When the reaction O-Ti(C5H5)(NMe2)2* + H2O → O-Ti(C5H5)(NMe2)(OH)* + HNMe2 (co-reactant's ligand exchange; following O-H* + TiCp(NMe2)3 → O-Ti(C5H5)(NMe2)2* + HNMe2; the grafted Ti is bonded to one O of the surface) on α-cristobalite SiO2(101) at a hydroxyl coverage of 4.9 nm⁻² (one OH per silanol Si) (periodic cell with a 1.63 nm² cross section) is calculated with r2SCAN+rVV10, the Hirshfeld charge on the reacting N atom in the transition state is -0.21 e, the E_HOMO − E_vac of the slab after the reaction step with any gaseous product removed is -5.44 eV, the E_LUMO of the reacted slab vs. vacuum (any gas-phase product removed) is -2.47 eV and the net change over the step in the simulation cell's out-of-plane dipole (positive outwards, initial surface to final surface, any gas-phase product removed) is -0.08 e Å.